With r2SCAN, we obtain for cubic intermetallic Fe4CoRh (No. 216) a density of 8.510 g/cm³, a mean distance to the nearest neighbour of 2.503 Å, a lattice constant a of 6.699 Å and a mean distance from the Fe site to its 6 nearest neighbours of 2.369 Å.

Calculations on monoclinic Sr3IrC3P2N (No. 6) with HSE06 yield a density of 4.346 g/cm³, a mean distance to the nearest neighbour of 1.924 Å, a lattice constant a of 9.228 Å, a lattice constant b of 5.664 Å, a lattice constant c of 9.290 Å and a β of the conventional cell of 116.8 °.

With HSE06, we obtain for tetragonal Cs4RbAuO2Se (No. 123) a density of 4.627 g/cm³, a mean distance to the nearest neighbour of 2.719 Å, a lattice constant a of 5.932 Å, a lattice constant c of 9.435 Å and a mean distance from the Au site to its 2 nearest neighbours of 2.003 Å.

With r2SCAN, we obtain for orthorhombic CaMgAg4Si2S8 (No. 38) a density of 3.745 g/cm³, a mean distance to the nearest neighbour of 2.290 Å, a lattice constant a of 8.133 Å, a lattice constant b of 8.013 Å, a lattice constant c of 11.00 Å and a mean distance from the Ca site to its 4 nearest neighbours of 2.713 Å.

With r2SCAN, we obtain for AgSn2Se3 (C2/c) a density of 6.586 g/cm³, a mean distance to the nearest neighbour of 2.873 Å, a lattice constant a of 7.078 Å, a lattice constant b of 12.33 Å, a lattice constant c of 7.136 Å and a β of the conventional cell of 109.5 °.

With r2SCAN, we obtain for tetragonal intermetallic W4Ag (No. 87) a density of 17.32 g/cm³, a mean distance to the nearest neighbour of 2.729 Å, a lattice constant a of 7.114 Å, a lattice constant c of 3.196 Å and a mean distance from the W site to its 14 nearest neighbours of 2.941 Å.

With r2SCAN, we obtain for Zn2HfPbO6 (R3) a density of 8.558 g/cm³, a mean distance to the nearest neighbour of 2.025 Å, a lattice constant a of 5.351 Å, a lattice constant c of 28.75 Å and a mean distance from the Pb site to its 6 nearest neighbours of 2.180 Å.

Calculations on triclinic platinum molybdenum oxide (PtMoO4) (No. 2) with r2SCAN yield a density of 8.990 g/cm³, a mean distance to the nearest neighbour of 1.972 Å, a lattice constant a of 6.790 Å, a lattice constant b of 6.849 Å and a lattice constant c of 7.269 Å.

Calculations on hexagonal intermetallic VSn2 (No. 181) with PBEsol yield a density of 8.383 g/cm³, a mean distance to the nearest neighbour of 2.849 Å, a lattice constant a of 5.212 Å, a lattice constant c of 7.284 Å and a mean distance from the V site to its 10 nearest neighbours of 2.945 Å.

Calculations on rhombohedral TiTa2SiC4 (No. 160) with r2SCAN yield a density of 9.789 g/cm³, a mean distance to the nearest neighbour of 2.135 Å, a lattice constant a of 3.074 Å, a lattice constant c of 30.22 Å and a mean distance from the Ti site to its 6 nearest neighbours of 2.191 Å.

Calculations on cubic iron cobalt tin germanide (Fe8Co4SnGe3) (No. 215) with r2SCAN yield a density of 8.833 g/cm³, a mean distance to the nearest neighbour of 2.464 Å, a lattice constant a of 5.765 Å and a mean distance from the Sn site to its 8 nearest neighbours of 2.561 Å.

With r2SCAN, we obtain for rhombohedral intermetallic W4Mo3 (No. 166) a density of 15.37 g/cm³, a mean distance to the nearest neighbour of 2.736 Å, a lattice constant a of 4.471 Å, a lattice constant c of 19.16 Å and a mean distance from the W site to its 8 nearest neighbours of 2.738 Å.